Formula & Symmetry & Case & Functional & Remark & Result \\
\hline
SiH2CH3 adsorbed on Ru/Si-terminated CsCl-type RuSi(110) precovered with 8.2 CH3 per nm² & - & periodic surface cell of 0.97 square nanometres & r²SCAN+rVV10//rev-vdW-DF2 & the same calculation in rev-vdW-DF2 missed its lab check on clean surfaces; the surface itself rearranges; the layer rearranges into a higher form than its reference, and a lower one may exist & formation energy (against CH4(g), SiH4(g) and H2(g)) -0.53 eV; change in adsorption energy from the clean surface (positive if weaker) 0.72 eV \\
wurtzite AlN & P63mc & B on Al's site next to Zr on Al's site, charge -1, spin 1, about Cs symmetry, nucleus: B with 3 N at 1.45 to 1.54 Å, part of the defect, 2.98 Å from the atom with the most spin & r²SCAN on HSE06 geometries & sensitive to the k-mesh; in a test radical the isotropic part was over 25% off the all-electron value & isotropic ¹¹B hyperfine coupling a 24.3 MHz; axial ¹¹B hyperfine coupling b (A∥ = a + 2b) 1.60 MHz \\
surface step SiBr$_{2}$CH$_{3}$* → CH$_{3}$* + SiBr$_{2}$* on molybdenum/silicon-terminated tetragonal MoSi$_{2}$(110) & - & - & harmonic transition-state theory on r²SCAN+rVV10//rev-vdW-DF2 & the same calculation in rev-vdW-DF2 missed its lab check on barriers & log10 of the forward rate constant in s⁻¹ (200 °C) -3.7; log10 of the forward rate constant in s⁻¹ (300 °C) -0.9; log10 of the forward rate constant in s⁻¹ (400 °C) 1.1; log10 of the backward rate constant in s⁻¹ (300 °C, per site at unit coverages) 4.7 \\
Si(111), with one OH on each top Si atom & - & ordered monolayer of the silanetriol C8H20O3Si (O-H* + R-Si(OH)3 → O-Si(OH)2R* + H2O, R = octyl), 3.13 molecules per square nanometre, with 2 in the computational cell & optB88-vdW on rev-vdW-DF2 geometries & not checked against measurements; the silanes aren't cross-linked & reaction energy per molecule (from the uncoated surface and the gas, negative if favourable) -1.97 eV \\
a-InGaZnO (In:Ga:Zn = 1:3:6) & - & O atom (bonded to 1 Ga and 2 Zn; 2.51 Å from the defect) at an O vacancy holding two H (charge 0; as two H on metals; the missing O was bonded to 2 Ga and 1 Zn; nearest metals Ga at 1.8 Å, Ga at 1.9 Å, Zn at 2.5 Å, Ga at 2.6 Å and Zn at 3.2 Å) & HSE06 on r²SCAN geometries & such values missed their lab check; a learned potential made the glass & quadrupole coupling C_Q of ¹⁷O 4.33 MHz \\
2H-molybdenum diselenide & P6$_{3}$/mmc & Pb$_{Mo}$ & r²SCAN+rVV10 & the spin is unsure & local moment on the Pb atom (charge -1, in its PAW sphere) 0.01 μB \\
Te-doped AlN (P63mc, 1.39% of N sites substituted, 6.7×10²⁰ cm⁻³) & - & neutral dopant superlattice, lattice fixed at the undoped r2SCAN value, C$_{s}$ site, without SOC & TASK on r²SCAN geometries & not checked against measurements & calculated mean energy of the second-lowest majority-spin impurity band in the gap (above the valence band edge) 4.34 eV; calculated bottom of the second-lowest majority-spin impurity band in the gap (above the valence band edge) 4.27 eV; calculated top of the second-lowest majority-spin impurity band in the gap (above the valence band edge) 4.37 eV; filling of the second-lowest majority-spin impurity band in the gap 100 %; share on Te of the second-lowest majority-spin impurity band in the gap 0.0 %; share on Te's neighbors of the second-lowest majority-spin impurity band in the gap 25 % \\
third transition state in the aqueous cleavage of the Si-N bond of Si(SiH3)2(NH2)-NHSiH3 (a cluster model of silicon-rich nitride) by OH⁻ & - & 3 further explicit waters, etchant at 1 mol/L, associative path; at this point: Si-O forms & ωB97M-V/SMD//B3LYP-D4 & - & Si-N Wiberg bond order (bond to the leaving group) 0.70; intrinsic atomic orbital charge on the central Si 1.11 e; intrinsic atomic orbital charge on the leaving N -1.18 e; Si-O Wiberg bond order (forming bond) 0.11 \\
luzonite-type Ga$_{3}$AlAs$_{4}$ & - & Ag$_{i}$, alloy with ordered site occupancies & DD-RSH-CAM & a lower state may be missing; the guest may have taken a host atom's site; less sure for a partly filled d or f shell; this method missed its lab check & transition level above valence band (+1/-1) 1.62 eV; transition level below conduction band (+1/-1) 0.27 eV \\
α-quartz SiO2(0001) with 9.7 geminal silanols per nm² & - & band of the symmetric Si-O stretch of OH bonded to Si (2 modes per cell) at the reacting site before the step O-H* + HfCl4 → O-HfCl3* + HCl, 1.4 nm² cell & rev-vdW-DF2 & - & mean length of the stretching bonds 1.646 Å \\
substitutional Al on the Sn site in a freestanding puckered SnS monolayer & - & - & rev-vdW-DF2 & not checked against measurements & formation energy when neutral (from fcc Al and α-Sn) -0.21 eV \\
a-InGaZnO (In:Ga:Zn = 3:2:1) & - & H atom (of a hydroxyl; nearest O at 0.979 and 2.13 Å; its O has In at 2.16 Å (which has 6 O), In at 2.30 Å (5 O), In at 2.37 Å (6 O)) at interstitial H (charge +1; as a hydroxyl; nearest metals In at 2.5 Å, In at 2.5 Å, In at 2.6 Å, In at 3.1 Å and Ga at 3.3 Å) & LAK on r²SCAN geometries & such values missed their lab check, which had only other elements; a learned potential made the glass & quadrupole coupling C_Q of ²H 0.255 MHz; field-gradient asymmetry η 0.06 \\
α-Al2O3 & R-3c & Ga on Al's site next to N on O's site, charge +3, C1 symmetry & PBEsol at r²SCAN's lattice & - & mean distance from N to 2 O neighbours (for the defect's N) 1.485 Å \\
amorphous SiOCN with 11% H (modelled as Si40O40N18C10H14) & - & reaction Si-N + CH3OH → Si-OCH3 + H-N of one molecule with one Si-N bond, at one 1.78 Å bond picked as typical, with the attacked Si bonded to 1 O, 2 N and 1 C, and the leaving N to 3 Si at angles of 109° and 126° to the bond & r²SCAN+rVV10 & the glass is a bond-switching model; the attacked bond doesn't fully break; a higher saddle may lie on the way & zero-point correction to the transition-state energy (relative to the free gas and the empty glass) -0.01 eV \\
Pca2_1 ZrO$_{2}$:Sc with 6.25% Sc on the cation sublattice and 1.56% compensating plus 3.12% uncompensated V_O on the O sublattice & - & stress-free, single Zr$_{30}$Sc$_{2}$O$_{61}$ special quasirandom structure, collective polarization reversal through the Pbcm intermediate with oxygen crossing the cation planes & HSE06 on r²SCAN+rVV10 geometries & - & calculated band gap (at the transition state) 1.60 eV \\
bixbyite indium oxide & Ia$\bar{3}$ & nearest-neighbor Zn$_{In}$–Zn$_{In}$ pair, charge -1, spin 1/2, on the In site with 6 O at a mean 2.18 Å and the In site with 6 O at a mean 2.19 Å, about C1 symmetry, nucleus: Zn with 5 O at 2.05 to 2.16 Å, part of the defect, 2.58 Å from the atom with the most spin & DD-PBE0 on HSE06 geometries & this charge is never the stable one & quadrupole coupling eQVzz/h of ⁶⁷Zn 17.4 MHz; net spin on the atom (in its Voronoi cell) 0.004 electrons \\